Simulation summary

Calculations on the reaction Ru(C2H5)Cp(CO)2* → Ru(CH3CH)Cp(CO)2* + H* on Ru(0001) precovered with 10.1 H per nm² (1.59 nm² cell) with RPBE//rev-vdW-DF2 (remark: the search may have missed a lower arrangement of the layer; further bonds break past the saddle) yield a forward barrier Ea,fwd, referenced to the adsorbed reactant of 0.54 eV, a transition-state energy relative to the gas-phase reactant of 0.57 eV and a change in transition-state energy from the clean surface, with both energies relative to the gas of 0.45 eV.

With rev-vdW-DF2, we obtain for CHNH* → CNH* + H* on Mo(110) (remark: this method missed its lab check) a forward barrier Ea,fwd, referenced to the adsorbed reactant of 1.13 eV.